Computed values

1. silver chromium sulfide (AgCr2S4) [No. 12]: r²SCAN net magnetic moment 0.73 μB/atom
2. MgCrBO4 [No. 62]: r2SCAN+U net magnetic moment 0.00 μB/atom
3. Ca3Cr2Si4O14 [No. 15]: r2SCAN+U net magnetic moment 0.00 μB/atom
4. MnPd5Ag2 [I4/mmm]: r²SCAN net magnetic moment 0.64 μB/atom
5. sodium rhenium oxide (Na4ReO5) [No. 2]: r²SCAN net magnetic moment 0.10 μB/atom
6. cesium thallium ruthenium fluoride (CsTlRuF6) [No. 44]: r²SCAN net magnetic moment 0.00 μB/atom
7. BiGa2IrO8 [Cmmm]: r²SCAN net magnetic moment 0.00 μB/atom
8. V2OF5 [No. 7]: r2SCAN+U net magnetic moment 0.38 μB/atom
9. K4MgNp3O12 [Im-3m]: r²SCAN net magnetic moment 0.00 μB/atom
10. Fr2NaTiF6 [C2/m]: r2SCAN+U net magnetic moment 0.10 μB/atom
11. scandium telluride (Sc3Te4) [No. 12]: r2SCAN+rVV10 net magnetic moment 0.00 μB/atom
12. zinc iron gallium oxide (ZnFeGaO4) [No. 74]: r2SCAN+U net magnetic moment 0.00 μB/atom
13. NaPuO2 [C2/c]: r²SCAN net magnetic moment 1.25 μB/atom
14. rubidium thallium molybdenum chloride (RbTl2MoCl8) [No. 10]: r2SCAN+U+rVV10 net magnetic moment 0.00 μB/atom
15. sodium cadmium fluoride (Na6CdF12) [No. 148]: r²SCAN net magnetic moment 0.21 μB/atom
16. C32H26CoF6N2O6 [P-1]: r2SCAN+rVV10 net magnetic moment 0.04 μB/atom
17. orthorhombic lanthanum ytterbium oxide [No. 62]: r²SCAN net magnetic moment 0.20 μB/atom
18. MgZnNiMnTi4O12 [No. 1]: r2SCAN+U net magnetic moment 0.00 μB/atom
19. CeRhPO [No. 129]: r²SCAN net magnetic moment 0.00 μB/atom
20. stibivanite-2M (VSb2O5): r2SCAN+U net magnetic moment 0.00 μB/atom
21. intermetallic NbV3Ru4 [No. 123]: r²SCAN net magnetic moment 0.00 μB/atom
22. NaFe(SeO3)2 [No. 62]: r2SCAN+U net magnetic moment 0.00 μB/atom
23. potassium silver magnesium fluoride (K3AgMg2F9) [No. 12]: r²SCAN net magnetic moment 0.00 μB/atom
24. Li3V(PO4)2 [No. 2]: r2SCAN+U net magnetic moment 0.00 μB/atom
25. MgNiCrO(PO4)2 [No. 62]: r2SCAN+U net magnetic moment 0.00 μB/atom
26. nickel vanadium telluride (NiV2Te6) [No. 12]: r2SCAN+rVV10 net magnetic moment 0.00 μB/atom
27. cobalt niobium telluride (CoNbTe2) [No. 64]: r2SCAN+rVV10 net magnetic moment 0.00 μB/atom
28. Co3(N2H4)2(N3)6 [P21/c]: r²SCAN net magnetic moment 0.27 μB/atom
29. Cs2Cu3VF12 [C2/m]: r2SCAN+U net magnetic moment 0.00 μB/atom
30. scandium manganese iron boride (ScMnFeB2) [No. 119]: r²SCAN net magnetic moment 0.00 μB/atom
31. barium cobalt palladium oxide (Ba2CoPdO6) [No. 12]: r2SCAN+U net magnetic moment 0.20 μB/atom
32. intermetallic Mn5Pd6Sn [No. 10]: r²SCAN net magnetic moment 0.00 μB/atom